Simulation summary

formula, space group, system, functional, remark, result
AsOF, "Cc, monoclinic", +2% biaxial strain in the (100) plane, TASK, -, mh* (harmonic average over directions) 1.809 m0
Ti6CSb, "R-3, rhombohedral", -, MACE-MPA-0 (machine-learned potential), -, bulk modulus 127 GPa
Ti3Rh2Cu2Al, "Pmm2, orthorhombic", "+2.4% biaxial strain in the (001) plane, other dimensions held", DFT-PBEsol, doubtful: two programs disagree under PBEsol, energy difference ΔE with respect to the unstrained lattice 11.98 meV/atom
Al2SbBi, "P-4m2, tetragonal", on the lattice of Ga2SbBi, PET-OMAD-S (machine-learned potential), -, elastic stiffness coefficient c44 33.05 GPa; VRH Poisson's ratio 0.283; aggregate compressional wave velocity VP 4.006 km s⁻¹; transverse elastic wave velocity in the polycrystal 2.203 km s⁻¹; elastic Debye temperature θD 235.2 K
fcc argon, "Fm-3m, cubic", at 4.5 GPa, rVV10, -, average volume per atom 25.2 Å3/atom
Sr6SSe3Te2, "C2/m, monoclinic", on the lattice of Ba6SSe3Te2, PBE0, -, computed lowest direct bandgap 3.529 eV
Ti3Sn5, "Pmmm, orthorhombic", -, AM05, doubtful: it includes the strain energy of another functional's geometry, E_form -0.18 eV per atom
W2Mo, Cmcm, -, DFT (r2SCAN), -, a-axis lattice constant 3.162 Å; cell parameter along the b axis 13.41 Å; c-axis lattice parameter 4.473 Å; crystallographic density Dx 16.23 g/cm3; mean nearest-neighbour (NN) spacing 2.737 Å; shortest Mo–neighbor distance in the first coordination shell 2.736 Å
Hf2Co2Ag, "P4/mbm, tetragonal", -, DFT (r2SCAN), -, crystallographic density Dx 12.25 g/cm3; mean nearest-neighbour (NN) spacing 2.624 Å; a-axis lattice constant 7.145 Å; c-axis lattice parameter 3.094 Å; mean Ag-site bond distance (CN = 14) 3.006 Å
BaPb3S4, "Cmmm, orthorhombic", -, AM05, -, softest optical mode frequency at q = 0 (negative if unstable) -28.01 cm^-1
CaSnC2O6, "R-3, rhombohedral", -, DFT (r2SCAN), -, E_form -1.90 eV per atom
Zr4FeNiSb2, "Pm, monoclinic", on the lattice of Zr4FeNiAs2, hybrid DFT (HSE06), -, DOS near EF (about ±0.2 eV) 0.520 states/eV per atom